formula  symmetry  method  result
CaAu₂O₄  I4₁/a, tetragonal  r2SCANh  theoretical least direct gap 3.01 eV; theoretical band gap with spin-orbit coupling 2.84 eV; density 9.15 g/cm³; energy above competing phases -218 meV/atom
BeZn₂GeP₂Se₂  P4̄m2, tetragonal  HSE06  theoretical least direct gap 1.69 eV